r2SCAN+rVV10 gives a 3-atom Mg cluster on α-cristobalite SiO<sub>2</sub>(101) at 4.9 F nm⁻² (without surface reaction) (remark: this method missed its lab check; the flat form isn't level) an energy of the heaped or upright form less the flat-lying form of 0.20 eV.